Computed values

Crystal & System & Method & Remark & Effective correlation energy U (charge -1) [eV] \\
\hline
substitutional Zn on an Hf site near the amorphous HfO$_2$/amorphous In$_3$GaZn$_2$O$_8$ interface & 2.5 Å into the amorphous HfO2 from interface 2, at a site bonded to 7 O & HISS & one site in one model; includes a wider rearrangement of the stack; involves a charge at which the stack's own anions bond to each other; the same calculation in HSE06 missed its lab check & -1.39 \\